a freestanding (101)-oriented ZrO₂ thin film 8 cation layers thick, cut from the ferroelectric orthorhombic Pca2_1 phase (polar axis c, with 1 × (OH⁻ added on the positive face and H⁺ added on the negative face) per 37 Å² cell) was studied in HSE06 on r²SCAN+rVV10 geometries (remark: not checked against measurements; the bare film is only metastable), where its H₂O adsorption energy per pair of charges placed on the faces, relative to the clean slab (negative if exothermic) equals -2.890 eV.
Within r²SCAN on r²SCAN+rVV10 geometries, an unsupported 5-cation-layer Hf₀.₅Zr₀.₅O₂ (101) slab cleaved from the tetragonal P42/nmc phase (indexed on a 3.6 × 3.6 × 5.2 Å cell, Hf and Zr in alternate planes, with 4 × (O replaced by NH) on each face per 45 Å² cell) (remark: not checked against measurements; the bare film is only metastable) is found to have a reaction energy ΔE per replacement of O with NH on the pristine film, consuming NH₃ and releasing H₂O (negative if favourable) of 1.077 eV.